Calculated properties

RbScGeS4 (P21/m) by r2SCAN+rVV10 => E(VB) − E(VB−1) 0.37 eV
caesium hexabromoniobate(V) (C2/c) by r2SCAN+rVV10 => E(VB) − E(VB−1) 0.00 eV
C3H4N4 (P21/c) by r2SCAN+rVV10 => E(VB) − E(VB−1) 0.00 eV
orthorhombic perovskite yttrium orthoscandate by DFT-r2SCAN => E(VB) − E(VB−1) 0.07 eV
KMgHBr2 (P4/mmm) by DFT-r2SCAN => E(VB) − E(VB−1) 0.66 eV
Sr4PBr5 (C2/m) by r2SCAN+rVV10 => E(VB) − E(VB−1) 0.28 eV
Tl2PbRh2O6 (C2/m) by DFT-r2SCAN => E(VB) − E(VB−1) 0.07 eV
CsTlSiF6 (P312) by DFT-r2SCAN => E(VB) − E(VB−1) 1.03 eV
C16H9NO2S (P-1) by r2SCAN+rVV10 => E(VB) − E(VB−1) 0.19 eV
TlTbMgBr6 (P-31c) by r2SCAN+rVV10 => E(VB) − E(VB−1) 0.46 eV
BaGeSe2 (Pmc21) by r2SCAN+rVV10 => E(VB) − E(VB−1) 0.00 eV
Sr2InIO6 (C2/m) by DFT-r2SCAN => E(VB) − E(VB−1) 2.02 eV
Mg3CdBr8 (R-3m) by r2SCAN+rVV10 => E(VB) − E(VB−1) 0.00 eV
C12H14Cl2 (P21/c) by r2SCAN+rVV10 => E(VB) − E(VB−1) 0.00 eV
TlMg2In2Cl7 (C2/m) by r2SCAN+rVV10 => E(VB) − E(VB−1) 0.11 eV
Tl3NdPm2Te6 (C2/m) by r2SCAN+rVV10 => E(VB) − E(VB−1) 0.90 eV
PdBrF (R-3m) by r2SCAN+rVV10 => E(VB) − E(VB−1) 0.00 eV
LiCdScF6 (P-31c) by DFT-r2SCAN => E(VB) − E(VB−1) 0.00 eV
C6H4N10S2Zn (C2/c) by r2SCAN+rVV10 => E(VB) − E(VB−1) 0.00 eV
CaAl2Se4 (P4/nbm) by r2SCAN+rVV10 => E(VB) − E(VB−1) 0.00 eV
barium carbonate (C2/c) by DFT-r2SCAN => E(VB) − E(VB−1) 0.21 eV
LiGaHfBr6 (P-31c) by r2SCAN+rVV10 => E(VB) − E(VB−1) 0.63 eV
BiMg2GaO6 (R3) by DFT-r2SCAN => E(VB) − E(VB−1) 0.01 eV
silver aluminum diselenide (R-3m) by DFT-r2SCAN => E(VB) − E(VB−1) 0.18 eV